At the r2SCAN+SOC level, K2H2Se (space group C2/c) (remark: doubtful) shows a directional harmonic mean hole mass ⟨1/m$_h$*⟩⁻¹ of 3.433 m_0. According to DFT-PBEsol, KSSeY (space group R3m) has a directional harmonic mean hole mass ⟨1/m$_h$*⟩⁻¹ of 0.482 m_0, a G$_{Hill}$ of 27.45 GPa, a Young's modulus E in the Hill approximation of 67.94 GPa, a single-crystal elastic constant C11 of 87.83 GPa and a single-crystal elastic constant C12 of 23.69 GPa. At the TASK level, CaGa$_2$O$_4$ (monocalcium gallate) (space group Cmcm) shows a directional harmonic mean hole mass ⟨1/m$_h$*⟩⁻¹ of 1.373 m_0. According to DFT-HSE06, cobalt zinc telluride (CoZn$_3$Te$_4$) (space group P$\bar{4}$2m) has a directional harmonic mean hole mass ⟨1/m$_h$*⟩⁻¹ of 0.362 m_0 and a maximum local spin moment of 2.596 μB. At the WC level, InAlBP3 (space group Cm) shows a directional harmonic mean hole mass ⟨1/m$_h$*⟩⁻¹ of 0.274 m_0. According to BEEF-vdW, strontium lithium oxide (SrLi$_2$O$_2$) (space group I4$_1$/amd) (remark: doubtful) has a directional harmonic mean hole mass ⟨1/m$_h$*⟩⁻¹ of 1.867 m_0. According to DFT-PBEsol, lead aluminum tantalum oxide (Pb$_2$AlTaO$_6$) (space group R$\bar{3}$) has a directional harmonic mean hole mass ⟨1/m$_h$*⟩⁻¹ of 0.430 m_0, a G$_{Hill}$ of 96.92 GPa, a Young's modulus E in the Hill approximation of 248.0 GPa, a single-crystal elastic constant C11 of 324.3 GPa and a single-crystal elastic constant C12 of 124.3 GPa. At the MGGAC level, potassium iridium selenide (KIrSe$_2$) (space group R3m) shows a directional harmonic mean hole mass ⟨1/m$_h$*⟩⁻¹ of 1.141 m_0.